{"compound": "reaction RuCp(CO)2* → Ru(CO)2* + (Cp)* on Ru(0001)", "method": "rev-vdW-DF2", "remark": "this method missed its lab check; a much lower path may exist; DFT didn't follow the whole path", "activation energy from the adsorbed reactant [eV]": 1.19}